At the GGA-PBEsol level, MgSe<sub>2</sub> in R-3m, No. 166 (+2.4% (0001) biaxial strain) shows an electronic DOS in a window of about ±0.2 eV centered on the Fermi energy of 0.087 states/eV per atom, a strain energy E<sub>s</sub> of 7.511 meV/atom and a mean biaxial stress (tension positive) of 1.974 GPa.